Computed values

compound; system; theory; remark; result
transition state for the oxidative addition reaction IrCl3 + SiH2Cl2 → Ir(SiH2Cl)Cl4 in the gas phase; triplet path; ωB97X-D3(BJ); -; "distance between the Si and Cl atoms of the bond being broken 2.22 Å; MBO of the breaking Si–Cl bond 0.82; r(Ir–Si) for the bond being formed 2.73 Å; MBO of the forming Ir–Si bond 0.35; r(Ir–Cl) for the bond being formed 2.39 Å; MBO of the forming Ir–Cl bond 0.47"
the reaction cyclo[C(CH)CCCHCH(O)]* → cyclo[C(CH)CCCCH(O)]* + H* on Ir(100); -; optB88-vdW//rev-vdW-DF2; not checked against measurements; Δ_rE for separately adsorbed species 0.48 eV